Computed values

Crystal & Symmetry & Method & Remark & Energy of mixing from RhCo3Ni2 and RhRu3Ni2 in the Amm2 structure [meV/atom] \\
\hline
Rh2CoRu5Ni4 & Cm & DFT-r2SCAN & doubtful: the reference from which the result counts may be unsound & 18.43 \\
RhCoRu$_2$Ni$_2$ & Cm & DFT-r2SCAN & doubtful: the reference from which the result counts may be unsound & 31.10 \\